Calculated properties

PBE run on sylvite (KCl) finished: formation energy = -2.03 eV per atom [measured: formation enthalpy -435.9 kJ/mol (sylvite, 298 K)]